* orthorhombic RbTlTa2O6 (Imma, no. 74): r²SCAN volume 15.2 Å³/atom
* tetragonal NpSe2 (P4/nmm, no. 129), (001) facet: RPBE adsorption energy of H by RPBE 1.29 eV, adsorption energy of CO by RPBE -0.25 eV, adsorption energy of H less that of CO by RPBE 1.55 eV